We ran rigid-ion Morse (force field) on zinc metastannate (ZnSnO3) (C2/m, monoclinic) (+0.75% shear strain between [100] and [010]) and found that its strain energy per atom is 0.150 meV atom⁻¹ and its shear stress is 0.519 GPa.